compound	symmetry	functional	result
ScV4Mn5 intermetallic	#123	r2SCAN	shortest V–Mn distance 2.53 Å; shortest Sc–Mn distance 2.97 Å
Y2IrCu3Ga4 intermetallic	#115	r2SCAN	shortest Cu–Ga distance 2.37 Å; shortest Ir–Ga distance 2.46 Å; shortest Y–Cu distance 3.10 Å
CuAl intermetallic	#198	r2SCAN	shortest Cu–Al distance 2.46 Å
hafnium zirconium oxide Hf6Zr3O	#36	r2SCAN	shortest Hf–O distance 2.24 Å; shortest Zr–O distance 2.29 Å; shortest Hf–Zr distance 3.13 Å
Au2Zn intermetallic	#71	r2SCAN	shortest Au–Zn distance 2.70 Å
MgNi4Rh intermetallic	#216	r2SCAN	first-neighbor distance r(Ni–Ni) 2.34 Å; shortest Mg–Ni distance 2.75 Å; shortest Ni–Rh distance 2.75 Å
Rb2NaAgF6	Fm-3m	r2SCAN	shortest Ag–F distance 2.07 Å; shortest Na–F distance 2.24 Å; shortest Rb–F distance 3.05 Å
Mn3Pd3Pt2	Cmmm	r2SCAN	shortest Mn–Pt distance 2.66 Å; shortest Mn–Pd distance 2.72 Å
MgCu8	I4/mmm	r2SCAN	first-neighbor distance r(Cu–Cu) 2.50 Å; shortest Mg–Cu distance 2.61 Å
Na2PmAcTe4	P2/m	r2SCAN+rVV10	shortest Pm–Te distance 3.18 Å; shortest Na–Te distance 3.21 Å; shortest Ac–Te distance 3.30 Å
NaCuZrTe2S	#12	r2SCAN	shortest Cu–S distance 2.29 Å; shortest Cu–Te distance 2.56 Å; shortest Zr–S distance 2.63 Å; shortest Zr–Te distance 2.89 Å; shortest Na–S distance 2.97 Å
Sc2PtAg	P4/mmm	r2SCAN	shortest Sc–Ag distance 2.89 Å; shortest Sc–Pt distance 2.89 Å